Computed values

Q: What does r2SCAN+D4 give for Bi$_{2}$AlS$_{2}$Cl$_{5}$ in P$\bar{1}$, triclinic?
A: The magnetization M is 0.0 Bohr magnetons per atom.

Task: estimate the r2SCAN+rVV10 result for K$_{2}$OsTaO$_{6}$ in Imma, orthorhombic.
Answer: formation energy with respect to competing phases 81 meV/atom

Task: estimate the r2SCAN result for TaNiOs$_{2}$ in Pnma, orthorhombic.
Answer: V/N 14 A^3/atom

Task: estimate the PBE result for C15 TiCo2 in Fd-3m.
Answer: density ρ 7.47 g/cc, formation energy with respect to competing phases 9 meV/atom, cohesive energy 5.42 eV atom⁻¹ and density of states at the Fermi energy 1.40 per eV per atom